Calculated properties

| Crystal | Theory | Remark | Valence offset (film less substrate) [eV] | Conduction offset (film less substrate) [eV] | observed |
|---|---|---|---|---|---|
| Pnma Sb2Se3(100) on P31c Ge3N4(10-10) | r2SCAN+rVV10 with HSE06 band edges | - | 0.42 | -2.06 | - |
| MgB9N (0001) covered by InGaO3 (0001) | r2SCAN+rVV10 with HSE06 band edges | - | -3.49 | -2.54 | - |
| Fm-3m PbTe(100) on Fd-3m Ge(100) | r2SCAN+rVV10 with HSE06 band edges | this method missed its lab check | -0.89 | -1.17 | the interface of Ge with PbTe: valence band offset = 0.35 eV (Ge's edge is the higher, (100) face, amorphous Ge on PbTe(100), photoemission) |
| Ba3P2O8 (01-15) covered by cubic CdS (110) | r2SCAN+rVV10 with HSE06 band edges | - | 1.74 | -3.21 | - |